First-principles data

1. tetragonal Na<sub>2</sub>HgSnSe<sub>4</sub> (No. 82), (100) surface, 10.1 Å film: DFT-r2SCAN E<sub>surf</sub> 0.23 J m⁻²
2. rhombohedral SrGeF<sub>6</sub> (No. 166), (11-20) surface, 10.7 Å film: DFT-PBEsol E<sub>surf</sub> 0.18 J m⁻²
3. rhombohedral LiSbO<sub>3</sub> (No. 167), (11-20) surface, 10.4 Å film: DFT-PBEsol E<sub>surf</sub> 1.50 J m⁻²
4. orthorhombic Tb<sub>2</sub>Co<sub>2</sub>Al (No. 71), (100) surface, 6.0 Å film: PET-OMat-S (machine-learned potential) E<sub>surf</sub> 1.32 J m⁻²
5. tetragonal Sr<sub>4</sub>SbTe<sub>2</sub>Cl (No. 139), (100) surface, 16.3 Å film: DFT-PBEsol E<sub>surf</sub> 0.34 J m⁻²
6. monoclinic La<sub>2</sub>PdNiCu (No. 11), (001) surface, 14.0 Å film: DFT-PBEsol E<sub>surf</sub> 1.09 J m⁻²
7. cubic Sb<sub>5</sub>Se<sub>8</sub> (No. 216), (001) surface, 17.5 Å film: DFT-PBEsol (remark: doubtful: the cells may differ in a second way, such as a distortion that only some of them made, so their differences needn't come from the stated change) E<sub>surf</sub> 0.13 J m⁻²
8. hexagonal Sc<sub>2</sub>ZrO (No. 194), (10-10) surface, 5.4 Å film: vdW-DF3-opt1 (remark: doubtful: it includes the strain energy of another functional's geometry) E<sub>surf</sub> 1.71 J m⁻²
9. rhombohedral HgCaI2 (R-3m), (11-20) face, slab thickness = 6.6 Å: DFT-HSE06 E<sub>surf</sub> 0.18 J m⁻²
10. trigonal Sc<sub>2</sub>Pt<sub>3</sub>Sn (No. 164), (10-10) surface, 11.9 Å film: DFT-HSE06 (remark: doubtful: it includes the strain energy of another functional's geometry) E<sub>surf</sub> 1.22 J m⁻²
11. Mg4Pd3Au (R-3m), (11-20) surface, 11.2 Å film: r2SCAN+D3(BJ)-ATM E<sub>surf</sub> 1.31 J m⁻²
12. orthorhombic Zr<sub>2</sub>Ti<sub>3</sub>C<sub>5</sub> (No. 71), (010) surface, 8.9 Å film: DFT-HSE06 (remark: doubtful: it includes the strain energy of another functional's geometry) E<sub>surf</sub> 1.65 J m⁻²
13. trigonal BaTiV<sub>2</sub>O<sub>8</sub> (No. 164), (10-10) surface, 14.3 Å film: LDA+U (remark: doubtful: it includes the strain energy of another functional's geometry) E<sub>surf</sub> 1.26 J m⁻²
14. tetragonal Ru<sub>2</sub>AlSi (No. 123), (110) surface, 4.1 Å film: rVV10 (remark: doubtful: it includes the strain energy of another functional's geometry) E<sub>surf</sub> 2.30 J m⁻²
15. cubic AgInSn (No. 216), (110) surface, 9.3 Å film: WC E<sub>surf</sub> 0.64 J m⁻²
16. Ir2Si (Pnma), (001) surface, 3.8 Å film: DFT (LDA) (remark: doubtful: it includes the strain energy of another functional's geometry) E<sub>surf</sub> 2.67 J m⁻²
17. monoclinic BaPd<sub>2</sub>SnSb (No. 11), (010) surface, 7.0 Å film: DFT-r2SCAN E<sub>surf</sub> 0.79 J m⁻²
18. trigonal ZrGe<sub>2</sub>O<sub>6</sub> (No. 162), (10-11) surface, 12.4 Å film: DFT-r2SCAN E<sub>surf</sub> 1.26 J m⁻²
19. Sc6Zn5Si (Cmmm), (010) surface, 7.0 Å film: DFT-r2SCAN E<sub>surf</sub> 1.45 J m⁻²
20. tetragonal Pt<sub>4</sub>Au<sub>5</sub> (No. 139), (110) surface, 6.0 Å film: EAM (force field) E<sub>surf</sub> 1.26 J m⁻²
21. orthorhombic CsPbI<sub>3</sub> (No. 63), (100) surface, 9.4 Å film: PET-OMat-S (machine-learned potential) E<sub>surf</sub> 0.10 J m⁻²
22. tetragonal MoSn<sub>2</sub>O<sub>6</sub> (No. 136), (001) surface, 14.6 Å film: DFT-PBEsol E<sub>surf</sub> 0.23 J m⁻²
23. tetragonal In<sub>2</sub>AlAs<sub>2</sub>Sb (No. 119), (100) surface, 4.3 Å film: SCAN+rVV10 (remark: doubtful: it includes the strain energy of another functional's geometry) E<sub>surf</sub> 0.56 J m⁻²
24. Nb5W3 (P4/mmm), (110) surface, 11.4 Å film: PET-OMat-S (machine-learned potential) E<sub>surf</sub> 2.46 J m⁻²
25. tetragonal Zr<sub>4</sub>VCN<sub>4</sub> (No. 107), (110) surface, 6.8 Å film: SevenNet-l3i5 (machine-learned potential) E<sub>surf</sub> 1.19 J m⁻²
26. tetragonal AgPbSeF (No. 129), (100) surface, 6.1 Å film: MACE-MPA-0 (machine-learned potential) E<sub>surf</sub> 0.38 J m⁻²
27. trigonal Rh<sub>2</sub>In<sub>3</sub> (No. 164), (0001) surface, 10.9 Å film: DFT-r2SCAN E<sub>surf</sub> 1.03 J m⁻²
28. cubic CrRuIrGa (No. 216), (110) surface, 10.5 Å film: DFT (LDA) (remark: not the ground state; doubtful: it includes the strain energy of another functional's geometry) E<sub>surf</sub> 2.54 J m⁻²
29. tetragonal Zn<sub>2</sub>SiO<sub>4</sub> (No. 121), (100) surface, 7.1 Å film: rigid-ion Morse (force field) E<sub>surf</sub> 1.24 J m⁻²
30. Sc3Zr (P-6m2), (11-20) surface, 4.9 Å film: DFT-HSE06 (remark: doubtful: it includes the strain energy of another functional's geometry) E<sub>surf</sub> 1.36 J m⁻²
31. monoclinic PbCd<sub>2</sub>SeTe<sub>2</sub> (No. 8), (010) surface, 6.8 Å film: DFT-PBEsol E<sub>surf</sub> 0.25 J m⁻²
32. orthorhombic Ta<sub>5</sub>Ru (No. 65), (010) surface, 6.8 Å film: vdW-DF2 (remark: doubtful: it includes the strain energy of another functional's geometry) E<sub>surf</sub> 2.29 J m⁻²